Relaxed structures from a DFT study of C on N's site next to Hf on Al's site in AlN (P63mc)

They can include metastable forms and reference structures, such as a clean host or a free molecule. Learned potentials proposed many of the starting structures, and made any amorphous part.

A periodic cell (Al149CHfN149, charge +1, net moment 1 μB), relaxed in DD-r2SCAN (23.6% exact exchange):
300
Lattice="15.468 0 0 -7.734 13.3956 0 0 0 14.8518" pbc="T T T"
N -0.002 1.785 1.891
N 3.082 1.751 1.883
N 6.196 1.751 1.883
N 9.28 1.785 1.891
N 12.373 1.786 1.89
N 4.639 4.328 1.861
N -1.549 4.466 1.891
N 1.549 4.467 1.895
N 7.729 4.467 1.895
N 10.828 4.466 1.891
N -3.095 7.149 1.886
N -0.037 7.153 1.883
N 2.973 7.213 1.861
N 6.305 7.213 1.86
N 9.315 7.153 1.883
N -4.635 9.827 1.888
N -1.554 9.827 1.888
N 1.52 9.85 1.883
N 4.639 9.82 1.895
N 7.758 9.85 1.883
N -6.185 12.501 1.886
N -3.095 12.496 1.888
N -0.005 12.501 1.886
N 3.091 12.504 1.891
N 6.187 12.504 1.891
Al 1.535 0.877 2.476
Al 4.639 0.876 2.474
Al 7.743 0.877 2.476
Al 10.829 0.895 2.476
Al 13.917 0.895 2.476
Al 3.053 3.505 2.48
Al 6.225 3.505 2.48
Al -0.011 3.567 2.477
Al 9.289 3.567 2.477
Al 12.373 3.569 2.476
Al -1.567 6.251 2.476
Al 1.467 6.252 2.48
Hf 4.639 6.252 2.472
Al 7.811 6.252 2.48
Al 10.845 6.251 2.476
Al -3.095 8.932 2.474
Al -0.017 8.939 2.474
Al 9.295 8.939 2.474
Al 3.053 8.998 2.48
Al 6.225 8.998 2.48
Al -4.64 11.609 2.474
Al -1.55 11.609 2.474
Al 1.537 11.626 2.476
Al 4.639 11.621 2.477
Al 7.741 11.626 2.476
N 1.537 0.884 4.366
N 4.639 0.886 4.367
N 7.741 0.884 4.366
N 10.828 0.894 4.366
N 13.918 0.894 4.366
N 3.073 3.533 4.364
N 6.205 3.533 4.364
N -0.003 3.571 4.367
N 9.281 3.571 4.367
N 12.373 3.57 4.366
N -1.56 6.249 4.366
N 10.838 6.249 4.366
N 1.501 6.254 4.364
N 7.777 6.254 4.364
N -3.095 8.93 4.366
N -0.007 8.934 4.367
N 9.285 8.934 4.367
N 3.068 8.967 4.364
N 6.21 8.967 4.364
N -4.642 11.61 4.366
N -1.548 11.61 4.366
N 1.541 11.622 4.366
N 4.639 11.612 4.367
N 7.737 11.622 4.366
C 4.639 6.251 4.55
Al -0.005 1.784 4.953
Al 3.08 1.754 4.959
Al 6.198 1.754 4.959
Al 9.283 1.784 4.952
Al 12.373 1.786 4.952
Al 4.639 4.332 4.987
Al -1.552 4.464 4.952
Al 1.539 4.462 4.957
Al 7.739 4.462 4.957
Al 10.83 4.464 4.952
Al -3.095 7.147 4.956
Al -0.035 7.151 4.959
Al 2.977 7.211 4.987
Al 6.301 7.211 4.986
Al 9.314 7.151 4.959
Al -4.636 9.827 4.953
Al -1.554 9.827 4.953
Al 4.639 9.831 4.957
Al 1.523 9.85 4.959
Al 7.755 9.85 4.959
Al -6.187 12.502 4.956
Al -3.095 12.496 4.953
Al -0.003 12.502 4.956
Al 3.092 12.507 4.952
Al 6.186 12.507 4.952
N -0.001 1.786 6.842
N 3.091 1.782 6.848
N 6.187 1.782 6.848
N 9.279 1.786 6.842
N 12.373 1.786 6.842
N -1.548 4.466 6.842
N 1.547 4.466 6.846
N 7.731 4.466 6.846
N 10.826 4.466 6.842
N -3.095 7.146 6.845
N -0.006 7.146 6.848
N 9.284 7.146 6.848
N -4.641 9.824 6.843
N -1.549 9.824 6.843
N 1.542 9.827 6.848
N 4.639 9.822 6.846
N 7.736 9.827 6.848
N -6.188 12.502 6.845
N -3.095 12.501 6.843
N -0.002 12.502 6.845
N 3.092 12.503 6.842
N 6.186 12.503 6.842
N 4.639 4.447 6.862
N 3.076 7.154 6.862
N 6.202 7.154 6.861
Al 1.542 0.89 7.432
Al 4.639 0.888 7.432
Al 7.736 0.89 7.432
Al 10.827 0.894 7.427
Al 13.919 0.894 7.427
Al -0.005 3.57 7.428
Al 3.082 3.563 7.445
Al 6.196 3.563 7.445
Al 9.283 3.57 7.428
Al 12.373 3.571 7.427
Al -1.553 6.25 7.432
Al 1.532 6.247 7.444
Al 7.746 6.247 7.444
Al 10.831 6.25 7.432
Al 4.639 6.251 7.418
Al -3.095 8.931 7.429
Al -0.006 8.933 7.432
Al 3.089 8.945 7.444
Al 6.189 8.945 7.444
Al 9.284 8.933 7.432
Al -4.641 11.609 7.429
Al -1.549 11.609 7.429
Al 1.545 11.615 7.432
Al 4.639 11.614 7.428
Al 7.733 11.615 7.432
N 1.544 0.893 9.32
N 4.639 0.892 9.32
N 7.734 0.893 9.32
N 10.827 0.893 9.317
N 13.919 0.893 9.317
N -0.002 3.572 9.317
N 3.092 3.572 9.331
N 6.186 3.572 9.331
N 9.28 3.572 9.317
N 12.373 3.572 9.317
N -1.549 6.25 9.32
N 1.545 6.251 9.33
N 4.639 6.251 9.317
N 7.733 6.251 9.33
N 10.827 6.25 9.32
N -3.095 8.931 9.318
N -0.002 8.931 9.32
N 3.092 8.931 9.33
N 6.186 8.931 9.33
N 9.28 8.931 9.32
N -4.642 11.61 9.318
N -1.548 11.61 9.318
N 1.546 11.611 9.32
N 4.639 11.61 9.317
N 7.732 11.611 9.32
Al -0.003 1.786 9.902
Al 3.092 1.781 9.905
Al 6.186 1.781 9.905
Al 9.281 1.786 9.902
Al 12.373 1.786 9.902
Al -1.55 4.464 9.902
Al 1.54 4.462 9.907
Al 4.639 4.468 9.911
Al 7.738 4.462 9.907
Al 10.828 4.464 9.902
Al -3.095 7.145 9.902
Al -0.006 7.147 9.905
Al 3.094 7.143 9.911
Al 6.184 7.143 9.911
Al 9.284 7.147 9.905
Al -4.64 9.825 9.902
Al -1.55 9.825 9.902
Al 1.541 9.827 9.905
Al 4.639 9.83 9.907
Al 7.737 9.827 9.905
Al -6.188 12.502 9.902
Al -3.095 12.501 9.903
Al -0.002 12.502 9.902
Al 3.093 12.505 9.902
Al 6.185 12.505 9.902
N -0.003 1.786 11.792
N 3.092 1.783 11.793
N 6.186 1.783 11.793
N 9.281 1.786 11.792
N 12.373 1.786 11.792
N -1.549 4.464 11.792
N 1.542 4.463 11.795
N 4.639 4.47 11.814
N 7.736 4.463 11.795
N 10.827 4.464 11.792
N -3.095 7.145 11.791
N -0.005 7.146 11.793
N 3.096 7.142 11.814
N 6.182 7.142 11.814
N 9.283 7.146 11.793
N -4.641 9.824 11.792
N -1.549 9.824 11.792
N 1.542 9.826 11.793
N 4.639 9.828 11.795
N 7.736 9.826 11.793
N -6.188 12.502 11.791
N -3.095 12.502 11.792
N -0.002 12.502 11.791
N 3.093 12.504 11.792
N 6.185 12.504 11.792
Al 1.542 0.891 12.373
Al 4.639 0.889 12.374
Al 7.736 0.891 12.373
Al 10.827 0.894 12.376
Al 13.919 0.894 12.376
Al -0.007 3.569 12.377
Al 3.084 3.565 12.37
Al 6.195 3.565 12.37
Al 9.285 3.569 12.377
Al 12.373 3.571 12.376
Al -1.552 6.25 12.373
Al 1.534 6.248 12.37
Al 7.744 6.248 12.37
Al 10.83 6.25 12.373
Al 4.639 6.251 12.399
Al -3.095 8.931 12.374
Al -0.005 8.933 12.374
Al 3.09 8.942 12.37
Al 6.188 8.942 12.369
Al 9.283 8.933 12.374
Al -4.641 11.61 12.374
Al -1.549 11.61 12.374
Al 1.545 11.614 12.373
Al 4.639 11.616 12.377
Al 7.733 11.614 12.373
N 1.54 0.89 14.263
N 4.639 0.89 14.265
N 7.738 0.89 14.263
N 10.827 0.894 14.267
N 13.919 0.894 14.267
N -0.004 3.571 14.27
N 3.081 3.561 14.262
N 6.197 3.561 14.262
N 9.282 3.571 14.27
N 12.373 3.571 14.267
N -1.553 6.249 14.263
N 1.53 6.247 14.262
N 7.748 6.247 14.262
N 10.831 6.249 14.263
N 4.639 6.252 14.346
N -3.095 8.93 14.265
N -0.004 8.932 14.265
N 3.088 8.946 14.262
N 6.19 8.946 14.262
N 9.282 8.932 14.265
N -4.642 11.61 14.265
N -1.548 11.61 14.265
N 1.545 11.616 14.263
N 4.639 11.613 14.27
N 7.733 11.616 14.263
Al -0.004 1.783 14.85
Al 3.087 1.769 14.844
Al 6.191 1.769 14.844
Al 9.282 1.783 14.85
Al 4.639 4.414 14.809
Al -1.552 4.465 14.85
Al 1.538 4.461 14.846
Al 7.74 4.461 14.846
Al 10.83 4.465 14.85
Al -3.095 7.146 14.847
Al -0.019 7.148 14.844
Al 9.297 7.148 14.844
Al 3.048 7.17 14.809
Al 6.23 7.17 14.809
Al -4.638 9.826 14.849
Al -1.552 9.826 14.849
Al 1.534 9.837 14.844
Al 4.639 9.832 14.846
Al 7.745 9.837 14.844
Al -6.187 12.502 14.847
Al -3.095 12.498 14.849
Al -0.002 12.502 14.847
Al 3.091 12.506 14.85
Al 6.187 12.506 14.85
Al 12.373 1.786 14.85

A periodic cell (Al149CHfN149), relaxed in DD-r2SCAN (23.6% exact exchange):
300
Lattice="15.468 0 0 -7.734 13.3956 0 0 0 14.8518" pbc="T T T"
Al -0.003 1.784 0
Al 9.281 1.784 0
Al 12.373 1.786 0
Al -1.55 4.465 0
Al 10.829 4.465 0
Al -4.639 9.825 -0.001
Al -1.55 9.825 -0.001
Al -3.095 12.5 -0.001
Al 3.091 12.505 0
Al 6.187 12.505 0
N 4.639 4.29 1.828
N 2.94 7.232 1.828
N 6.337 7.232 1.828
N 3.079 1.75 1.884
N 6.199 1.75 1.884
N -0.002 1.785 1.892
N 9.28 1.785 1.892
N 12.373 1.786 1.891
N -1.549 4.465 1.892
N 1.552 4.469 1.892
N 7.726 4.469 1.892
N 10.827 4.465 1.892
N -3.095 7.148 1.888
N -0.039 7.152 1.884
N 9.318 7.152 1.884
N -4.636 9.827 1.889
N -1.554 9.827 1.889
N 4.639 9.816 1.892
N 1.52 9.853 1.884
N 7.758 9.853 1.884
N -6.186 12.501 1.887
N -3.095 12.496 1.889
N -0.004 12.501 1.887
N 3.092 12.504 1.892
N 6.186 12.504 1.892
Hf 4.639 6.251 2.381
Al 1.537 0.879 2.48
Al 4.639 0.88 2.475
Al 7.741 0.879 2.479
Al 10.828 0.894 2.477
Al 13.918 0.894 2.477
Al 3.065 3.511 2.489
Al 6.213 3.511 2.489
Al -0.005 3.57 2.479
Al 9.283 3.57 2.478
Al 12.373 3.57 2.477
Al -1.564 6.251 2.48
Al 1.479 6.259 2.489
Al 7.799 6.259 2.489
Al 10.843 6.251 2.479
Al -3.095 8.932 2.475
Al -0.013 8.937 2.475
Al 9.291 8.937 2.475
Al 3.052 8.985 2.488
Al 6.226 8.985 2.488
Al -4.641 11.609 2.475
Al -1.549 11.609 2.475
Al 1.538 11.624 2.479
Al 4.639 11.614 2.478
Al 7.741 11.624 2.479
N 1.54 0.884 4.369
N 4.639 0.885 4.368
N 7.738 0.884 4.369
N 10.827 0.894 4.367
N 13.919 0.894 4.367
N 3.077 3.535 4.371
N 6.201 3.535 4.371
N -0.002 3.572 4.368
N 9.28 3.572 4.368
N 12.373 3.571 4.367
N -1.559 6.251 4.369
N 1.505 6.257 4.371
C 4.639 6.251 4.408
N 7.773 6.257 4.371
N 10.837 6.251 4.369
N -3.095 8.931 4.367
N -0.009 8.935 4.368
N 9.287 8.935 4.368
N 3.068 8.963 4.371
N 6.21 8.963 4.371
N -4.641 11.61 4.367
N -1.548 11.61 4.367
N 1.541 11.619 4.369
N 4.639 11.611 4.368
N 7.738 11.619 4.369
Al -0.002 1.786 4.952
Al 3.087 1.767 4.961
Al 6.191 1.767 4.961
Al 9.28 1.786 4.952
Al 12.373 1.786 4.952
Al 4.639 4.426 4.973
Al -1.549 4.465 4.952
Al 1.549 4.468 4.955
Al 7.729 4.468 4.954
Al 10.827 4.465 4.952
Al -3.095 7.146 4.957
Al -0.021 7.15 4.961
Al 9.299 7.15 4.961
Al 3.058 7.164 4.974
Al 6.22 7.164 4.973
Al -4.638 9.826 4.953
Al -1.552 9.826 4.953
Al 1.531 9.838 4.961
Al 4.639 9.819 4.954
Al 7.747 9.838 4.961
Al -6.187 12.502 4.957
Al -3.095 12.498 4.953
Al -0.003 12.502 4.957
Al 3.092 12.503 4.952
Al 6.186 12.503 4.952
N -0.002 1.785 6.843
N 9.28 1.785 6.843
N 12.373 1.786 6.842
N -1.549 4.465 6.843
N 1.546 4.466 6.848
N 7.732 4.466 6.848
N 10.827 4.465 6.843
N -3.095 7.146 6.846
N -4.639 9.825 6.844
N -1.551 9.825 6.844
N 4.639 9.823 6.848
N -6.187 12.502 6.846
N -3.095 12.5 6.844
N -0.003 12.502 6.846
N 3.092 12.504 6.843
N 6.186 12.504 6.843
N 3.09 1.777 6.851
N 6.189 1.777 6.851
N 4.639 4.432 6.872
N -0.011 7.147 6.851
N 9.289 7.147 6.851
N 3.063 7.161 6.873
N 6.215 7.161 6.872
N 1.538 9.831 6.851
N 7.74 9.831 6.851
Al 1.543 0.891 7.43
Al 4.639 0.889 7.431
Al 7.735 0.89 7.43
Al 10.827 0.894 7.426
Al 13.919 0.894 7.426
Al -0.002 3.572 7.425
Al 3.089 3.564 7.438
Al 6.189 3.564 7.438
Al 9.28 3.572 7.425
Al 12.373 3.572 7.426
Al -1.552 6.25 7.43
Al 1.537 6.253 7.438
Al 4.639 6.251 7.372
Al 7.741 6.253 7.438
Al 10.83 6.25 7.43
Al -3.095 8.931 7.429
Al -0.005 8.933 7.431
Al 3.086 8.937 7.438
Al 6.192 8.937 7.438
Al 9.283 8.933 7.43
Al -4.641 11.609 7.429
Al -1.549 11.609 7.429
Al 1.544 11.614 7.43
Al 4.639 11.611 7.425
Al 7.734 11.614 7.43
N 1.543 0.892 9.32
N 4.639 0.89 9.32
N 7.735 0.892 9.319
N 10.827 0.894 9.317
N 13.919 0.894 9.317
N -0.005 3.57 9.316
N 3.088 3.568 9.329
N 6.19 3.568 9.329
N 9.283 3.57 9.316
N 12.373 3.571 9.317
N -1.551 6.25 9.32
N 1.54 6.25 9.329
N 7.738 6.25 9.329
N 10.829 6.25 9.319
N 4.639 6.251 9.3
N -3.095 8.931 9.319
N -0.004 8.932 9.32
N 3.091 8.936 9.329
N 6.187 8.936 9.329
N 9.282 8.932 9.32
N -4.641 11.61 9.319
N -1.548 11.61 9.319
N 1.546 11.613 9.319
N 4.639 11.614 9.316
N 7.733 11.613 9.32
Al -0.003 1.786 9.901
Al 3.091 1.781 9.9
Al 6.187 1.781 9.9
Al 9.281 1.786 9.901
Al 12.373 1.786 9.901
Al -1.549 4.464 9.901
Al 1.54 4.462 9.899
Al 4.639 4.471 9.892
Al 7.738 4.462 9.899
Al 10.827 4.464 9.901
Al -3.095 7.145 9.902
Al -0.006 7.146 9.9
Al 3.097 7.141 9.892
Al 6.181 7.141 9.892
Al 9.284 7.146 9.9
Al -4.64 9.825 9.903
Al -1.55 9.824 9.903
Al 1.542 9.827 9.9
Al 4.639 9.83 9.899
Al 7.736 9.827 9.9
Al -6.188 12.503 9.902
Al -3.095 12.501 9.903
Al -0.002 12.503 9.902
Al 3.093 12.505 9.901
Al 6.185 12.505 9.901
N -0.003 1.786 11.792
N 3.092 1.78 11.789
N 6.186 1.779 11.789
N 9.281 1.786 11.792
N 12.373 1.786 11.793
N -1.549 4.464 11.792
N 1.539 4.462 11.787
N 4.639 4.469 11.801
N 7.739 4.461 11.787
N 10.828 4.464 11.792
N -3.095 7.146 11.791
N -0.007 7.147 11.789
N 3.095 7.143 11.801
N 6.183 7.143 11.801
N 9.286 7.148 11.789
N -4.64 9.825 11.793
N -1.55 9.825 11.793
N 1.54 9.827 11.789
N 4.639 9.831 11.787
N 7.738 9.828 11.789
N -6.187 12.502 11.791
N -3.095 12.501 11.793
N -0.003 12.502 11.791
N 3.093 12.504 11.792
N 6.186 12.505 11.792
Al 1.543 0.891 12.373
Al 4.639 0.89 12.374
Al 7.735 0.891 12.373
Al 10.827 0.894 12.376
Al 13.919 0.894 12.377
Al -0.005 3.57 12.376
Al 3.083 3.565 12.358
Al 6.195 3.565 12.358
Al 9.283 3.57 12.376
Al 12.373 3.572 12.377
Al 1.535 6.247 12.358
Al 7.743 6.247 12.358
Al -1.551 6.251 12.373
Al 4.639 6.251 12.387
Al 10.829 6.251 12.373
Al -3.095 8.931 12.376
Al -0.004 8.932 12.374
Al 3.09 8.942 12.358
Al 6.188 8.942 12.358
Al 9.282 8.932 12.373
Al -4.642 11.61 12.376
Al -1.548 11.61 12.376
Al 1.545 11.613 12.373
Al 4.639 11.614 12.376
Al 7.733 11.613 12.373
N 3.076 3.558 14.246
N 6.202 3.558 14.246
N 1.525 6.244 14.246
N 7.753 6.245 14.245
N 3.088 8.952 14.245
N 6.19 8.952 14.245
N 1.54 0.89 14.262
N 4.639 0.891 14.265
N 7.738 0.89 14.262
N 10.827 0.894 14.268
N 13.919 0.894 14.268
N -0.005 3.57 14.269
N 9.283 3.57 14.269
N 12.373 3.571 14.268
N -1.554 6.249 14.262
N 10.832 6.249 14.262
N 4.639 6.251 14.327
N -3.095 8.93 14.266
N -0.003 8.932 14.265
N 9.281 8.932 14.265
N -4.642 11.61 14.266
N -1.548 11.61 14.266
N 1.545 11.616 14.262
N 4.639 11.614 14.269
N 7.733 11.616 14.262
Al 3.086 1.774 14.846
Al 6.192 1.773 14.846
Al 4.639 4.406 14.796
Al 1.542 4.463 14.845
Al 7.736 4.463 14.845
Al -3.095 7.145 14.85
Al -0.015 7.146 14.846
Al 9.293 7.146 14.846
Al 3.041 7.174 14.796
Al 6.237 7.174 14.796
Al 1.537 9.835 14.846
Al 4.639 9.828 14.845
Al 7.741 9.835 14.846
Al -6.188 12.503 14.85
Al -0.002 12.503 14.85

A periodic cell (Al149CHfN149, charge -1, net moment 1 μB), relaxed in DD-r2SCAN (23.6% exact exchange):
300
Lattice="15.468 0 0 -7.734 13.3956 0 0 0 14.8518" pbc="T T T"
Al -0.004 1.786 -0.001
Al 3.087 1.796 0.017
Al 9.281 1.785 0
Al 12.374 1.786 0
Al -1.55 4.462 -0.001
Al 10.829 4.465 0.001
Al -3.089 7.143 0.003
Al 0.005 7.135 0.017
Al 9.288 7.144 -0.001
Al -4.638 9.825 0.003
Al -1.545 9.821 0.005
Al 7.737 9.83 -0.001
Al -6.186 12.508 0.003
Al -3.095 12.506 0.005
Al 0 12.503 0
Al 3.092 12.504 0
Al 6.187 12.504 0.001
N 4.707 4.249 1.78
N 1.472 4.422 1.832
N 6.31 7.216 1.834
N 2.939 7.311 1.78
N 6.212 1.739 1.884
N -0.015 1.772 1.889
N 3.079 1.797 1.902
N 9.283 1.784 1.893
N 12.371 1.784 1.891
N -1.567 4.46 1.889
N 7.745 4.465 1.889
N 10.828 4.465 1.892
N -3.085 7.145 1.891
N 0.002 7.127 1.902
N 9.315 7.15 1.887
N -4.633 9.828 1.892
N -1.547 9.822 1.893
N 4.645 9.834 1.889
N 1.518 9.869 1.884
N 7.755 9.851 1.887
N -6.183 12.51 1.891
N -3.095 12.504 1.893
N -0.003 12.502 1.888
N 3.093 12.506 1.893
N 6.187 12.504 1.892
Hf 4.534 6.19 2.44
Al 1.547 0.903 2.478
Al 4.63 0.905 2.474
Al 7.744 0.876 2.481
Al 10.828 0.894 2.478
Al 13.916 0.89 2.478
Al 6.231 3.505 2.48
Al -0.025 3.558 2.469
Al 3.069 3.643 2.501
Al 9.286 3.572 2.479
Al 12.368 3.57 2.478
Al -1.539 6.247 2.478
Al 1.596 6.195 2.501
Al 7.774 6.261 2.481
Al 10.844 6.251 2.478
Al -3.09 8.929 2.476
Al 0.005 8.916 2.474
Al 9.288 8.935 2.474
Al 3.057 9.003 2.48
Al 6.216 8.961 2.481
Al -4.64 11.614 2.476
Al -1.548 11.609 2.474
Al 1.537 11.627 2.481
Al 4.643 11.615 2.479
Al 7.742 11.625 2.478
N 1.537 0.881 4.371
N 4.641 0.883 4.37
N 7.741 0.883 4.371
N 10.828 0.894 4.368
N 13.917 0.892 4.369
N 3.073 3.523 4.403
N 6.204 3.534 4.37
N -0.006 3.569 4.366
N 9.282 3.571 4.37
N 12.371 3.569 4.369
N -1.562 6.249 4.371
N 1.494 6.259 4.403
N 7.778 6.257 4.369
N 10.838 6.25 4.368
N -3.094 8.931 4.368
N -0.009 8.937 4.37
N 9.289 8.936 4.368
N 3.068 8.965 4.37
N 6.214 8.966 4.369
N -4.64 11.609 4.368
N -1.547 11.61 4.367
N 1.541 11.621 4.371
N 4.64 11.612 4.37
N 7.738 11.62 4.368
C 4.653 6.259 4.48
Al 0 1.787 4.949
Al -1.547 4.465 4.949
Al 3.086 1.764 4.958
Al 6.191 1.769 4.958
Al 9.28 1.786 4.952
Al 12.373 1.786 4.952
Al 4.631 4.424 4.982
Al 1.554 4.47 4.957
Al 7.726 4.47 4.95
Al 10.827 4.466 4.951
Al -3.094 7.145 4.953
Al -0.024 7.149 4.958
Al 9.3 7.148 4.956
Al 3.053 7.157 4.983
Al 6.23 7.17 4.979
Al -4.637 9.826 4.952
Al -1.55 9.826 4.95
Al 1.533 9.836 4.958
Al 4.64 9.814 4.95
Al 7.747 9.839 4.956
Al -6.187 12.503 4.953
Al -3.093 12.5 4.95
Al -0.003 12.501 4.956
Al 3.093 12.503 4.952
Al 6.187 12.502 4.951
N -0.003 1.783 6.843
N 9.281 1.785 6.843
N 12.373 1.786 6.843
N -1.551 4.465 6.843
N 7.734 4.466 6.848
N 10.828 4.466 6.843
N -3.096 7.147 6.845
N 9.294 7.148 6.849
N -4.638 9.825 6.844
N -1.551 9.827 6.843
N 4.641 9.824 6.848
N 7.743 9.834 6.849
N -6.187 12.5 6.845
N -3.094 12.498 6.843
N -0.003 12.501 6.847
N 3.092 12.504 6.843
N 6.188 12.503 6.843
N 3.089 1.767 6.854
N 6.191 1.774 6.85
N 4.642 4.421 6.885
N 1.542 4.463 6.856
N -0.019 7.151 6.854
N 3.056 7.169 6.885
N 6.231 7.17 6.883
N 1.538 9.834 6.85
Al 4.642 6.253 7.34
Al 1.543 0.888 7.428
Al 4.64 0.887 7.428
Al 7.736 0.89 7.428
Al 10.827 0.893 7.426
Al 13.92 0.893 7.424
Al -0.003 3.571 7.423
Al 3.088 3.559 7.432
Al 6.191 3.562 7.437
Al 9.281 3.572 7.422
Al 12.373 3.572 7.424
Al -1.553 6.251 7.428
Al 1.532 6.254 7.432
Al 7.746 6.254 7.437
Al 10.831 6.251 7.429
Al -3.094 8.931 7.428
Al -0.006 8.933 7.428
Al 3.086 8.94 7.437
Al 6.195 8.94 7.437
Al 9.284 8.933 7.429
Al -4.64 11.61 7.428
Al -1.549 11.609 7.428
Al 1.545 11.614 7.428
Al 4.64 11.61 7.422
Al 7.736 11.613 7.429
N 1.542 0.889 9.317
N 4.641 0.888 9.317
N 7.737 0.89 9.318
N 10.828 0.894 9.316
N 13.918 0.892 9.315
N -0.008 3.568 9.314
N 3.087 3.565 9.325
N 6.195 3.565 9.328
N 9.286 3.569 9.313
N 12.372 3.57 9.315
N 1.537 6.25 9.325
N 7.744 6.249 9.328
N -1.553 6.25 9.317
N 4.642 6.253 9.284
N 10.83 6.251 9.32
N -3.094 8.931 9.32
N -0.005 8.934 9.317
N 3.091 8.942 9.328
N 6.19 8.94 9.328
N 9.283 8.932 9.32
N -4.641 11.609 9.32
N -1.548 11.609 9.32
N 1.546 11.614 9.318
N 4.64 11.616 9.313
N 7.734 11.613 9.32
Al -0.002 1.783 9.897
Al 3.092 1.781 9.896
Al 6.187 1.78 9.898
Al 9.282 1.786 9.9
Al 12.374 1.786 9.9
Al -1.551 4.465 9.897
Al 1.54 4.462 9.891
Al 4.64 4.473 9.877
Al 7.741 4.463 9.896
Al 10.828 4.464 9.9
Al -3.094 7.145 9.904
Al -0.006 7.146 9.896
Al 3.1 7.14 9.877
Al 6.18 7.141 9.881
Al 9.285 7.146 9.902
Al -4.639 9.824 9.904
Al -1.548 9.824 9.905
Al 1.541 9.827 9.898
Al 4.641 9.831 9.896
Al 7.737 9.827 9.902
Al -6.187 12.503 9.904
Al -3.094 12.502 9.905
Al -0.001 12.502 9.902
Al 3.094 12.504 9.9
Al 6.186 12.504 9.9
N -0.002 1.78 11.785
N 3.093 1.778 11.782
N 6.187 1.775 11.784
N 9.282 1.786 11.79
N 12.373 1.786 11.79
N -1.553 4.467 11.785
N 1.537 4.46 11.775
N 4.642 4.468 11.783
N 7.744 4.464 11.78
N 10.828 4.465 11.79
N -3.094 7.146 11.793
N -0.008 7.148 11.782
N 3.096 7.145 11.783
N 6.185 7.143 11.788
N 9.287 7.148 11.79
N -4.639 9.825 11.794
N -1.549 9.824 11.795
N 1.537 9.829 11.784
N 4.644 9.834 11.78
N 7.74 9.827 11.79
N -6.186 12.503 11.793
N -3.094 12.501 11.795
N -0.002 12.502 11.791
N 3.093 12.504 11.79
N 6.187 12.504 11.79
Al 3.086 3.567 12.349
Al 6.197 3.565 12.346
Al 1.538 6.248 12.349
Al 3.092 8.943 12.346
Al 1.547 0.894 12.377
Al 4.637 0.894 12.378
Al 7.735 0.891 12.374
Al 10.827 0.893 12.376
Al 13.92 0.893 12.376
Al -0.008 3.568 12.362
Al 9.283 3.571 12.376
Al 12.373 3.572 12.376
Al 7.739 6.249 12.36
Al -1.546 6.251 12.377
Al 4.639 6.251 12.377
Al 10.83 6.251 12.377
Al -3.093 8.93 12.38
Al -0.001 8.928 12.378
Al 6.187 8.937 12.36
Al 9.283 8.932 12.377
Al -4.641 11.61 12.38
Al -1.548 11.61 12.38
Al 1.545 11.612 12.374
Al 4.64 11.613 12.376
Al 7.735 11.612 12.377
N -0.02 3.561 14.241
N 3.078 3.564 14.228
N 6.215 3.553 14.223
N 1.531 6.243 14.228
N 7.748 6.245 14.246
N 6.189 8.947 14.246
N 3.09 8.965 14.223
N 1.544 0.895 14.266
N 4.637 0.897 14.269
N 7.74 0.888 14.261
N 10.828 0.894 14.266
N 13.917 0.891 14.264
N 9.286 3.57 14.266
N 12.37 3.57 14.264
N -1.547 6.249 14.266
N 4.636 6.249 14.299
N 10.833 6.25 14.265
N -3.093 8.93 14.269
N 0.001 8.926 14.269
N 9.283 8.932 14.267
N -4.641 11.611 14.269
N -1.548 11.609 14.27
N 1.545 11.618 14.261
N 4.64 11.616 14.266
N 7.735 11.616 14.265
Al 6.193 1.778 14.848
Al 4.652 4.407 14.784
Al 1.528 4.455 14.822
Al 7.736 4.463 14.844
Al 3.048 7.184 14.784
Al 6.219 7.163 14.822
Al 1.543 9.833 14.848
Al 4.639 9.827 14.844
